Computed values

According to HSE06@PBE, In4Ga4P5As3 (space group Cm) (Cm order with 50% unlike pairs) has a computed Eg of 0.95 eV.
At the HSE06@PBE level, a sheet of Ge4NH4Br shows a computed Eg of 2.05 eV.
At the PBEsol level, trigonal VTiBa2S6 (space group P-3m1, No. 164) (+2.25% biaxial strain in the (0001) plane, other dimensions held) shows a computed Eg of 0.00 eV.
At the LAK level, hexagonal AlInO3 (space group P6_3/mmc, No. 194) (+1.5% biaxial strain in the (0001) plane) shows a computed Eg of 3.00 eV.
At the PBE0@PBE level, monoclinic ordered WS1.5Se0.5 (space group Pm, No. 6) shows a computed Eg of 2.02 eV.
At the PBE0 level, trigonal PtSnS4 (space group P-3m1, No. 164) (+0.75% biaxial strain in the (0001) plane) shows a computed Eg of 1.86 eV.
According to HSE06@PBE, cubic perovskite CdCsF3 (-1% biaxial strain in the (001) plane) has a computed Eg of 5.31 eV.
According to PBEsol, monoclinic Sb4Ga3BN8 (space group Pm, No. 6) has a computed Eg of 0.61 eV.